Within PBEsol, Al2S2Te (I41md) is found to have a calculated bandgap energy of 2.56 eV. h-boron nitride ([1-100] axis strained uniaxially by +1.5%) was studied in GW (G₀W₀@r2SCAN), where its calculated bandgap energy equals 5.98 eV. Measurements on unstrained BN (hexagonal, P63/mmc) find a band gap of 5.96 eV (indirect).